Calculated properties

According to DFT-r2SCAN, YTeO (space group Cmce) has a density of states N(E) averaged over approximately E_F ± 0.4 eV of 0.186 states/eV per atom.

According to LAK, ZrV3Mo2Ge4 (space group Amm2, No. 38) has a density of states N(E) averaged over approximately E_F ± 0.4 eV of 0.704 states/eV per atom.

According to vdW-DF-cx, Ir3NiSi2 (space group Pmc2_1, No. 26) has a density of states N(E) averaged over approximately E_F ± 0.4 eV of 0.589 states/eV per atom.

At the HLE17 level, IrNi3B2 (space group C2/m, No. 12) shows a density of states N(E) averaged over approximately E_F ± 0.4 eV of 0.518 states/eV per atom.

At the DFT (LDA) level, the point defect Zr_Ti in Ti2WGe2 (space group P4/mbm, No. 127) (1 in 12) shows a density of states N(E) averaged over approximately E_F ± 0.4 eV of 0.461 states/eV per atom.

According to DFT-PBEsol, Ru substituting for Co in TiCo2Ga (space group Fm-3m) (1 in 16) has a density of states N(E) averaged over approximately E_F ± 0.4 eV of 0.586 states/eV per atom, a degree of spin polarisation around E_F of 32.24 %, a total spin magnetic moment of the cell of 6.771 Bohr magnetons and a largest atomic spin magnetic moment of 0.642 Bohr magnetons.

At the BEEF-vdW level, the point defect Ge_Al (site 1 of 3) in TiAl5 (space group C2/m, No. 12) (1 in 30) shows a density of states N(E) averaged over approximately E_F ± 0.4 eV of 0.630 states/eV per atom.

At the DFT-r2SCAN level, the point defect Zr_Ir⁰ in Zr4IrGa (space group P4/mcc, No. 124) (24-atom cell) shows a density of states N(E) averaged over approximately E_F ± 0.4 eV of 1.071 states/eV per atom.

According to LAK, the point defect Sc_Pd⁰ (10-fold site) in ScPd5Sb (space group P4/mmm, No. 123) (28-atom cell) has a density of states N(E) averaged over approximately E_F ± 0.4 eV of 0.278 states/eV per atom.

According to DFT (LDA), the point defect V_Au⁰ (site 1 of 5) in Sr4Au5Ge3 (space group Cm, No. 8) (36-atom cell) (remark: doubtful: the average over energy may be far from the value at the Fermi level itself, and can even change the other way) has a density of states N(E) averaged over approximately E_F ± 0.4 eV of 0.334 states/eV per atom.

At the DFT-PBEsol level, CoCu3In6 (space group P3m1, No. 156) shows a density of states N(E) averaged over approximately E_F ± 0.4 eV of 0.316 states/eV per atom.

According to r2SCAN+SOC, the point defect Sc_Ru⁰ in ScNbRuRh (space group F-43m, No. 216) (32-atom cell) has a density of states N(E) averaged over approximately E_F ± 0.4 eV of 0.825 states/eV per atom.

At the r2SCAN+SOC level, the point defect Pb_Al (site 1 of 3) in Mg5Al9 (space group R-3m, No. 166) (1 in 36) shows a density of states N(E) averaged over approximately E_F ± 0.4 eV of 0.388 states/eV per atom.

According to LAK, the point defect S_N (site 2 of 2) in TaNbN (space group Cm, No. 8) (16.7% S) has a density of states N(E) averaged over approximately E_F ± 0.4 eV of 0.448 states/eV per atom.

According to BEEF-vdW, a neutral C vacancy (site 3 of 5) in NbWSi3C5 (space group P3m1) (40-atom cell) has a density of states N(E) averaged over approximately E_F ± 0.4 eV of 0.341 states/eV per atom.

According to HSE12, CoNiSi (space group Pnma) has a density of states N(E) averaged over approximately E_F ± 0.4 eV of 0.428 states/eV per atom.

At the BEEF-vdW level, the point defect La_i⁰ in La3Pt4Zn4 (space group C2/m, No. 12) (33-atom cell) shows a density of states N(E) averaged over approximately E_F ± 0.4 eV of 0.565 states/eV per atom.

According to rMS-RPBEl, the point defect Mo_W⁰ in NbW2Mo5 (space group I4/mmm, No. 139) (32-atom cell) has a density of states N(E) averaged over approximately E_F ± 0.4 eV of 0.493 states/eV per atom.

At the HSE12 level, Hf6TiC7 (space group R-3m) shows a density of states N(E) averaged over approximately E_F ± 0.4 eV of 0.089 states/eV per atom.

According to TM, Au3Ag3In2 (space group P3m1, No. 156) has a density of states N(E) averaged over approximately E_F ± 0.4 eV of 0.332 states/eV per atom.

According to LAK, the point defect Ar_i⁰ in ZrRh5Si (space group P4/mmm, No. 123) (28-atom cell) has a density of states N(E) averaged over approximately E_F ± 0.4 eV of 0.683 states/eV per atom.

According to DFT-HSE06, Ti4Ta3NbC8 (space group P-1) has a density of states N(E) averaged over approximately E_F ± 0.4 eV of 0.242 states/eV per atom.

At the r2SCAN+SOC level, Y6ZnTe2 (space group P-62m, No. 189) shows a density of states N(E) averaged over approximately E_F ± 0.4 eV of 1.162 states/eV per atom.

At the DFT-r2SCAN level, Y4PtAu3 (space group Pmm2, No. 25) shows a density of states N(E) averaged over approximately E_F ± 0.4 eV of 0.647 states/eV per atom.